Simulation summary

1. TiN (100), bare, reaction MoO2(acac)2 → C10H13MoO6* + H* (by C-H scission, on the surface's metal atoms; MoO2(acac)2 = bis(acetylacetonato)dioxomolybdenum), 1.78 nm² cell: r2SCAN+rVV10 (remark: not checked against measurements) ΔEr for forming the adsorbed products from the non-interacting reactants -5.29 eV
2. amorphous HfO2 surface with an OH density of 6.7 nm⁻², reaction O-H* + HfCl4 → O-HfCl3* + HCl at a full inhibitor layer of 1,3-dimethylimidazol-2-ylidene (bound by IMe + H* → C5H9N2*; 0.8 per nm²), 1.19 nm² cell: ωB97M-V//r2SCAN+rVV10 (remark: not checked against measurements; one patch of a glass that a learned potential made) reaction energy from the separated reactants to the separated products -1.44 eV
3. (101) surface of α-cristobalite SiO2 with an areal chlorine density of 4.9 nm⁻², reaction Cl* + Hf(MeCp)2Me(OMe) → Me* + Hf(MeCp)2Cl(OMe) (Hf(MeCp)2Me(OMe) = methoxo(methyl)bis(methylcyclopentadienyl)hafnium), 1.63 nm² cell: r2SCAN+rVV10 (remark: not checked against measurements) ΔEr for forming the adsorbed products from the non-interacting reactants -1.84 eV, reaction energy from the separated reactants to the separated products -1.28 eV, energy required to desorb the gaseous product 0.57 eV
4. clean W(110), reaction C6H5S* + H2 → PhSH + H* at a full inhibitor layer of benzenethiol (bound by PhSH → C6H5S* + ½ H2; 2.0 per nm²), 1.48 nm² cell: rev-vdW-DF2//r2SCAN+rVV10 (remark: r2SCAN+rVV10 missed its lab check on layers' densities and losses) ΔEr for forming the adsorbed products from the non-interacting reactants 1.14 eV, reaction energy from the separated reactants to the separated products 3.61 eV, energy required to desorb the gaseous product 2.47 eV
5. clean Ru(0001), reaction HfCl4 → HfCl3* + Cl* at a full inhibitor layer of 1-hexene (bound by BuCHCH2 → C6H11* + ½ H2; 4.4 per nm²), less one molecule per cell,, 1.57 nm² cell: r2SCAN+rVV10 (remark: not checked against measurements; the inhibitors move aside, over an unknown barrier) ΔEr for forming the adsorbed products from the non-interacting reactants -1.36 eV
6. clean Cu(111), reaction [CHO2]* + Ru(tmm)(CO)3 → [CHO2]Ru(tmm)(CO)2* + CO (Ru(tmm)(CO)3 = tricarbonyl(trimethylenemethane)ruthenium) at a full inhibitor layer of HCOOH (bound by HCOOH → CHO2* + ½ H2; 6.7 per nm²), 1.48 nm² cell: rev-vdW-DF2//r2SCAN+rVV10 (remark: not checked against measurements) ΔEr for forming the adsorbed products from the non-interacting reactants 0.73 eV, reaction energy from the separated reactants to the separated products 0.91 eV